{"compound": "wurtzite GaN", "space_group": "P63mc", "system": "Be on Ga's site next to Mg on Ga's site, charge -1, spin 1/2, about C1 symmetry, nucleus: Mg with 4 N at 2.01 to 2.21 Å, part of the defect, 2.21 Å from the atom with the most spin", "method": "HSE06", "remark": "the isotropic part lacks core polarization", "principal value of A(²⁵Mg) with the lowest magnitude [MHz]": -0.85, "intermediate-magnitude principal value of the ²⁵Mg hyperfine tensor [MHz]": 5.61, "²⁵Mg principal hyperfine coupling constant of largest magnitude [MHz]": 5.61}
{"compound": "4H-SiC", "space_group": "P63mc", "system": "complex formed by a F interstitial and a Sc substitutional on Si, 4H polytype, charge +1, spin 1/2, on the quasi-cubic site of Si, about Cs symmetry, nucleus: Si with 4 C at 1.87 to 1.89 Å, 1.87 Å from the atom with the most spin, mean of 2 alike", "method": "DD-PBE0 on HSE06 geometries", "remark": "the isotropic part lacks core polarization", "isotropic HFCC of ²⁹Si [MHz]": 23.1, "²⁹Si dipolar hyperfine coupling T (A∥ = a_iso + 2T) [MHz]": -0.47}
{"compound": "amorphous In-Zn-O with In:Zn = 5:1", "system": "O atom (of a hydroxyl; neighbours In at 2.16 Å (which has 6 O), In at 2.25 Å (5 O); H at 0.981 Å; 0.98 Å from the defect) at interstitial H (charge +1; as a hydroxyl; nearest metals In at 2.6 Å, In at 2.6 Å, In at 2.6 Å, In at 2.8 Å and In at 3.4 Å)", "method": "LAK ΔSCF on r²SCAN geometries", "remark": "a learned potential made the glass; without the cell's charged background, about 0.2 eV higher per unit of positive charge", "O 1s chemical shift in binding energy, referenced to the average of all O sites in the defect-free film [eV]": 1.45}
{"compound": "amorphous InGaZnO4 of low density (5.24 g/cm³)", "system": "Zn atom (bonded to 5 O; 3.42 Å from the defect) at interstitial H (charge +1; as a hydroxyl; nearest metals Ga at 2.4 Å, In at 2.6 Å, Zn at 2.7 Å, Ga at 2.9 Å and Zn at 3.4 Å)", "method": "HSE06 on r²SCAN geometries", "remark": "such values missed their lab check; a learned potential made the glass", "⁶⁷Zn NQCC (C_Q) [MHz]": 17.3}
{"compound": "amorphous Ga2O3", "system": "O atom (bonded to 3 Ga; 3.30 Å from the defect) (the higher in shift of 2 such) at interstitial H (charge -1; as H on metal; nearest metals Ga at 1.6 Å, Ga at 2.8 Å, Ga at 2.9 Å, Ga at 3.0 Å and Ga at 3.2 Å)", "method": "r2SCAN", "remark": "not checked against measurements; a learned potential made the glass; usually not the lowest form at this charge; without the cell's charged background, about 0.2 eV higher per unit of positive charge; with the core hole its sign may differ", "O 1s binding energy shift in the initial-state approximation, relative to the O mean in the pristine film [eV]": 0.79, "initial-state ΔBE(O 1s) vs. the same atom without the defect [eV]": -0.07}
{"compound": "interfacial Al at coincident Ir(111)/Ti(0001)", "system": "one solute atom per 1.02 nm², matched at 16:13 surface cells, rotated by 13.9°, Ti strained by 2.7% and 2.7%", "method": "r2SCAN", "remark": "not checked against measurements; an idealized interface, with no sites tried inside the Ti; the interface's composition is only metastable; a lower structure may exist; the conductor would break within itself first", "free-surface segregation energy of a solute from a substitutional site in bulk Ir to the Ir fracture surface (negative if bound) [eV]": -0.52}
{"compound": "additional N atom in a-Ti37Al27C36", "system": "mean over cells, most stable site half filled in equilibrium with ideal N2 gas", "method": "PBEsol on rescaled r²SCAN geometries", "remark": "not checked against measurements; the glass itself settled at a site, which makes this unsure; a cell of the glass isn't fully settled; a most stable site has a host atom moved to another place, and a lower one may have been missed; a learned potential made the glass", "common logarithm of the gas pressure p (bar) at 25 °C": -73.5, "common logarithm of the gas pressure p (bar) at 100 °C": -56.9, "common logarithm of the gas pressure p (bar) at 400 °C": -27.6}
{"compound": "bare rutile SnO2(110)", "system": "ordered monolayer of the amine C4H11N (R-NH2 → RNH2*, R = butyl), 4.66 molecules per nm², 2 per cell", "method": "r²SCAN+rVV10 on rev-vdW-DF2 geometries", "remark": "this kind of calculation missed its lab check; sensitive to the slab's thickness; such changes were mostly too negative; not every molecule is bonded to the surface", "change in work function after coating, taken as the vacuum-level step with band bending neglected [eV]": -2.21}